First-principles data

Formula  System  Method  Remark  net charge on Se from ground-state IAO population analysis [e]
slab of Al0.25Ga0.75N with Si3N4-covered polar faces  added Se atom (bonded to 2 Si at 2.29 Å and 1 Al at 2.38 Å; 1.4 Å into the amorphous Si3N4 from the interface at the metal face (0001) of Al0.25Ga0.75N) at an N dangling bond (backed by two Si and one Al) with Se in place of the N (charge +1; spin moment 1 μB; 1.4 Å into the amorphous Si3N4 from the interface at the metal face (0001) of Al0.25Ga0.75N) in a stack  HSE06  one small model of the interface; its carriers may lie in a trap of the stack's own  -0.17